First-principles data

TiCu(110) in P4/mmm, #123, 5.6 Å film by LDA -> density of states within about 0.2 eV of the Fermi level 1.414 states/eV per atom
η-AuSn4 in Ccce, (001) surface, 9.7 Å film by PBEsol -> density of states within about 0.2 eV of the Fermi level 0.450 states/eV per atom